Computed values

r2SCAN meta-GGA gives monoclinic Sr$_4$YSc$_7$O$_{16}$ (space group Pm, #6) (at 2 gigapascals) an ε$_s$ of 18.1. r2SCAN+rVV10 predicts that CdV2Te4 (space group C2/m) has a DOS near E$_F$ (about ±0.2 eV) of 0.165 states/eV per atom, a spin polarisation of the electronic states near the Fermi level of 70.46 % and a highest spin moment of any atom of 2.207 μ_B.